{"compound": "hydroxylated (0001) surface of wurtzite ZnO with 5.6 bridging OH groups per nm²", "system": "bis(ethylcyclopentadienyl)ruthenium adsorbed on a full inhibitor layer of aniline (bound by aniline + OH* → C6H6N* + H2O; 4.9 per nm²), simulation cell cross-section 1.44 nm²", "method": "r²SCAN+rVV10", "remark": "the polar slab has an unscreened field", "shortest distance from the molecule's C to an inhibitor's H [Å]": 2.59, "height of the precursor's Ru above the undisturbed layer's top heavy atom [Å]": 2.8, "net Bader charge of the adsorbed molecule [e]": 0.00}